| compound | symmetry | theory | result |
|---|---|---|---|
| Rb3AgS2 | No. 167 | r2SCAN+rVV10 | Ag–S nearest-neighbor distance 2.34 Å; Rb–S nearest-neighbor distance 3.34 Å |
| CaLa2HfP4 | No. 10 | r²SCAN | Re(ε) at 633 nm 8.1; Im(ε) at 633 nm 10 |
| CaThGa3 | No. 63 | r²SCAN | Re(ε) at 633 nm 3.9; Im(ε) at 633 nm 21 |
| BiNiPuO6 | No. 163 | r2SCAN+U | energy above hull (E_hull) 114 meV per atom; volumetric mass density 8.27 g/cm3 |
| Mg2CrTaN4 | No. 10 | r²SCAN | Ta–N nearest-neighbor distance 2.08 Å; Cr–N nearest-neighbor distance 2.10 Å; Mg–N nearest-neighbor distance 2.18 Å |
| K2TcI4Br2 | No. 12 | r2SCAN+rVV10 | m*h,b 0.62 m_e; hole effective mass at 2° from the c* axis 0.67 m_e; m* of holes at 2° from the a-axis 7.3 m_e |
| Cs3InBr6 | No. 84 | r2SCAN+rVV10 | centre of gravity of the occupied Br 4p states with respect to the top of the valence band -0.99 eV |
| YNb4N6 | No. 63 | r²SCAN | CIE 1976 lightness 77; a* (CIELAB colour) 4; CIELAB yellow-blue coordinate b* 22; C*ab 22 |
| Na2Cd(PO4)F | Pnma | r²SCAN | modulus of elasticity in shear 38.7 GPa; Young's modulus E 99.3 GPa; Poisson's ratio (μ) 0.28; volumetric mass density 4.02 g/cm3; bulk modulus 74.4 GPa; elastic anisotropy index Aᵁ 0.15 |
| CeTiF6 | No. 71 | r2SCAN+U | E_f -4.0 eV per atom |
| InTiVI6 | No. 5 | r2SCAN+U+rVV10 shifted to the HSE06 gap | long-wavelength refractive index 2.37; high-frequency dielectric constant 5.59; n(589 nm) 2.28; static electronic birefringence 0.048; optical anisotropy Δn (589 nm) 0.141; direct-transition absorption onset at α = 1 × 10⁴ cm⁻¹ 1.67 eV |
| Co6OF11 | No. 8 | r2SCAN+U | K/μ 3.85; longitudinal sound velocity 5.88 km s⁻¹; vt 2.58 km s⁻¹; Debye velocity 2.91 km s⁻¹; θD 385 K; minimum phonon thermal conductivity 1.2 W/m·K |
| MgNi3Ga2 | P63/mmc | r²SCAN | absorption cross section per unit volume of a small sphere in water from 400 to 700 nm 22 μm²/μm³; absorption cross section per unit volume of a small sphere in water from 700 to 1350 nm 5.2 μm²/μm³ |
| BaTiPdAs2 | I-4m2 | r²SCAN | modulus of elasticity in shear 29.3 GPa; Young's modulus E 76.6 GPa; Poisson's ratio (μ) 0.31; volumetric mass density 6.36 g/cm3; bulk modulus 65.2 GPa; elastic anisotropy index Aᵁ 0.26 |
| Ca6PdAg5 | No. 65 | r²SCAN | bulk modulus K 42 GPa |
| Ti2Ta2C3 | No. 12 | r²SCAN | average interband ε₂ between 800 and 2500 nm 31 |
| Ta4AuC2P | P-6m2 | r²SCAN | density of states at the Fermi level 0.36 per eV per atom |
| SrZnCr(PO4)2 | P-1 | r2SCAN+U shifted to the HSE06 gap | long-wavelength refractive index 1.72; high-frequency dielectric constant 2.97; n(589 nm) 1.74; static electronic birefringence 0.028; optical anisotropy Δn (589 nm) 0.030; Abbe number 54 |
| rock-salt gallium monotelluride | - | r²SCAN | centroid of the occupied Te 5p PDOS (EF = 0) -3.38 eV |
| Sr3NiRh2O9 | No. 164 | r2SCAN+U | Rh–O nearest-neighbor distance 1.91 Å; Ni–O nearest-neighbor distance 2.01 Å; Sr–O nearest-neighbor distance 2.74 Å |
| Ti3Ga2Al3 | No. 47 | r²SCAN | R at λ = 450 nm 48 %; R at λ = 550 nm 51 %; R at λ = 633 nm 53 %; R at λ = 650 nm 53 % |
| Au4SnSb | No. 12 | r²SCAN | avg. Bader vol. (Au) 21.9 Å³; avg. Bader vol. (Sn) 19.0 Å³; avg. Bader vol. (Sb) 20.2 Å³ |
| C4H8Cl2O2Sn | No. 14 | r2SCAN+rVV10 | K/μ 2.22; longitudinal sound velocity 2.98 km s⁻¹; vt 1.58 km s⁻¹; Debye velocity 1.77 km s⁻¹; θD 230 K; minimum phonon thermal conductivity 0.66 W/m·K |
| Cs2Rb2RuO4 | No. 12 | r²SCAN | cesium electric field gradient (Vzz) 15.7 ×10²¹ V/m²; EFG asymmetry (Cs) 0.45; absolute value of eQV_zz/h at the cesium nucleus 1.30 MHz; maximum cesium nuclear quadrupole resonance (NQR) frequency 0.273 MHz; rubidium electric field gradient (Vzz) 7.78 ×10²¹ V/m²; EFG asymmetry (Rb) 0.90 |